{"compound": "TaZr2SiC4", "space_group": "P3m1, #156", "system": "(11-20) surface plane, t_film = 8.5 Å", "method": "BEEF-vdW", "vacuum work function [eV]": 3.54}